First-principles data

DFT (PBEsol) gives the (110) surface plane of MnFe₂Ge (No. 216) (6.0 Å film) a DOS within ~0.2 eV of E_F of 0.888 states/eV per atom, a spin polarisation of the electronic states near the Fermi level of -13.90 % and a largest atomic spin magnetic moment of 3.072 Bohr magnetons.